Q: What does r2SCAN meta-GGA give for the Sn_Sb defect (site 3 of 3) in monoclinic GaBPSb in Cm (1 of 6 replaced)?
A: The DOS within ~0.4 eV of EF is 0.095 states/eV per atom.

Task: estimate the HSE06 hybrid DFT result for the (110) surface plane of tetragonal Pd₅Sc₄Ca in P4/mmm (thickness t = 9.4 Å).
Answer: DOS within ~0.2 eV of EF 0.493 states/eV per atom

Task: estimate the r²SCAN+rVV10+SOC result for the neutral W_Ti defect in rhombohedral AlMo₄W₂Ti in R-3m (32-atom simulation cell).
Answer: DOS within ~0.4 eV of EF 0.712 states/eV per atom

Q: What does HSEsol give for tetragonal Ir₈Nb in I4/mmm?
A: The DOS within ~0.4 eV of EF is 0.701 states/eV per atom.

Q: What does r2SCAN meta-GGA give for the (001) surface plane of α-ReCsO₄ in I4₁/amd (thickness t = 14.7 Å)?
A: The electron affinity (EA) is 3.19 eV.

Task: estimate the HISS result for Cd substituting for Al (12-fold site) in YRhAl5 in P4/mmm (2.5% Cd) (remark: doubtful: the k-mesh, or the interpolation on it, may be too coarse).
Answer: DOS within ~0.4 eV of EF 0.197 states/eV per atom

Task: estimate the PET-MAD-S 1.6 (machine-learned potential) result for the (100) surface plane of tetragonal Zn₂IrMg in I-4m2 (thickness t = 7.5 Å).
Answer: surface energy σ 1.44 J/m2

Q: What does DFT (PBEsol) give for monoclinic UNa₂S₃ in C2/m?
A: The net magnetization is 0.33 μB/atom.

Q: What does r2SCAN meta-GGA give for the (100) surface of CdAs2 in P21/c (9.6 Å film)?
A: The surface energy σ is 0.34 J/m2.

Task: estimate the TM result for the (100) surface plane of tetragonal CuAgBaSb₂ in P4/nmm (thickness t = 9.4 Å).
Answer: WF 3.86 eV

Q: What does r²SCAN+rVV10 give for the neutral Hᵢ defect in rhombohedral GaScY₆N₈ in R-3m (48-site supercell, all Δμ = 0 relative to the elemental phases)?
A: The formation energy E_f is 0.35 eV.

Q: What does r2SCAN meta-GGA give for the (110) surface of Au8Ge in I4/mmm (18.5 Å film)?
A: The surface energy σ is 1.00 J/m2.

Task: estimate the PET-OMAD-S (machine-learned potential) result for trigonal Ba₆As₄BiSb in P31m.
Answer: polycrystalline transverse sound velocity 1.618 km s⁻¹ and Debye temperature ΘD from the average sound velocity 160.7 K

In the lab, undoped SiO2 (phase not stated) shows a band gap of 9.0 eV (300 K).
Task: estimate the HSE06 hybrid DFT result for Pt substituting for Si in SiO2 in I-42d (1 in 16) (remark: doubtful).
Answer: theoretical largest Eg near the Fermi energy 2.233 eV

Task: estimate the r2SCAN meta-GGA result for the (11-20) surface plane of rhombohedral Al₅P₂AsSb₂ in R3m (thickness t = 8.2 Å).
Answer: surface energy σ 0.67 J/m2

Task: estimate the MACE-MPA-0 (machine-learned potential) result for the (100) surface plane of tetragonal Pt₇Ti in I4/mmm (thickness t = 5.8 Å).
Answer: surface energy σ 2.07 J/m2

Q: What does DFT (PBEsol) give for the Cr_W defect (next to 6 Te) in trigonal W₂STe₃ in P-3m1 (1 of 12 replaced)?
A: The theoretical electronic gap between occupied and empty levels is 0.000 eV.

Q: What does r2SCAN meta-GGA give for the neutral Oᵢ defect in trigonal HgScCsF₆ in P312 (27-site supercell, all Δμ = 0 relative to the elemental phases)?
A: The formation energy E_f is 2.26 eV.

Q: What does HSE06 hybrid DFT give for tetragonal NiTeO in P4/nmm (remark: doubtful: it relaxed to a cell whose proportions differ from the given one's by over 8%)?
A: The DOS within ~0.4 eV of EF is 0.110 states/eV per atom.

Task: estimate the r2SCAN meta-GGA result for the (101) surface of Tl2PtCl4Br2 in I4/mmm (22.8 Å film).
Answer: ionization potential 6.90 eV

Task: estimate the r²SCAN+SOC result for the neutral Nᵢ defect in tetragonal ZnLa₂Ca in P4/mmm (32-site supercell, all Δμ = 0 relative to the elemental phases).
Answer: formation energy E_f -2.83 eV

Q: What does HSE06 hybrid DFT give for a neutral N vacancy (site 4 of 6) in Hf3Ti2VN6 in P3m1 (48-atom cell) (remark: doubtful: the cells may be in different spin or electronic states, so their differences needn't come from the stated change)?
A: The DOS within ~0.4 eV of EF is 0.278 states/eV per atom and the net magnetic moment of the simulation cell (spin only) is 6.67 μB.

Task: estimate the DD-r²SCANH result for the P_N defect in monoclinic Ba₃NF₃ in P2₁/m (1 of 4 replaced).
Answer: theoretical largest Eg near the Fermi energy 3.227 eV and theoretical electronic gap between occupied and empty levels 3.227 eV

Q: What does r2SCAN meta-GGA give for a neutral Zn vacancy (12-fold site) in ScZn2 in P63/mmc (36-atom cell)?
A: The average outward displacement of the defect's nearest neighbors is -0.004 Å and the largest atomic shift in the host crystal is 0.079 Å.

Q: What does r²SCAN+D3(BJ) give for the (010) surface of InGaAlP3 in Cc (17.8 Å film)?
A: The electron affinity (EA) is 3.99 eV.

Task: estimate the DFT-LDA result for a two-dimensional structure of WZrPdSe₆ (remark: doubtful).
Answer: WF 5.72 eV

Task: estimate the r2SCAN meta-GGA result for the (100) surface plane of tetragonal RhWNb₆ in I4/mmm (thickness t = 4.6 Å).
Answer: surface energy σ 2.45 J/m2

Q: What does r2SCAN meta-GGA give for monoclinic Sc₅GeSeS₄ in C2/m?
A: The avg. distance from Se to its 4 NNs is 2.662 Å and the avg. distance from S to its 4 NNs is 2.626 Å.

Q: What does BEEF-vdW give for monoclinic Cu₂Pt₃Fe₄ in C2/m?
A: The DOS within ~0.4 eV of EF is 0.745 states/eV per atom, the spin polarization near the Fermi level is -52.44 % and the largest local spin magnetic moment μ_spin is 2.799 μB.

Task: estimate the r2SCAN meta-GGA result for the S_O defect in α-PbO₂ in Pbcn (1 of 16 replaced).
Answer: cell length a 5.078 Å, unit cell dimension b 6.106 Å, length of lattice vector c 5.556 Å, mean distance between the dopant and its 3 nearest neighbours 2.507 Å and volumetric strain based on volume per atom 4.688 %

Task: estimate the r²SCAN+rVV10 result for a neutral Ba vacancy (6-fold site) in Ba3NiN2O in P4/mmm (28-atom cell).
Answer: net magnetic moment of the simulation cell (spin only) 6 μB and largest local spin magnetic moment μ_spin 1.006 μB

Q: What does PET-OMAD-S (machine-learned potential) give for LaRhGa3 in I4mm?
A: The C44 is 18.84 GPa, the Poisson's ratio from the Hill-averaged bulk and shear moduli is 0.386, the longitudinal sound velocity vl (polycrystalline) is 3.855 km s⁻¹, the polycrystalline transverse sound velocity is 1.661 km s⁻¹ and the Debye temperature ΘD from the average sound velocity is 208.7 K.